{"compound": "fluorite-type copper dialuminide", "method": "LDA", "density of states within about 0.4 eV of the Fermi level [states/eV per atom]": 0.294}
{"compound": "YPd5Sn", "space_group": "P4/mmm", "method": "r2SCAN", "density of states within about 0.2 eV of the Fermi level [states/eV per atom]": 0.177}
{"compound": "ScRh3", "space_group": "Pm-3m", "method": "r2SCAN", "remark": "without LO-TO splitting", "highest zone-center phonon [cm-1]": 239}
{"compound": "BaYAuTe3", "space_group": "P2_1/m", "method": "PBEsol", "remark": "without LO-TO splitting", "highest zone-center phonon [cm-1]": 179}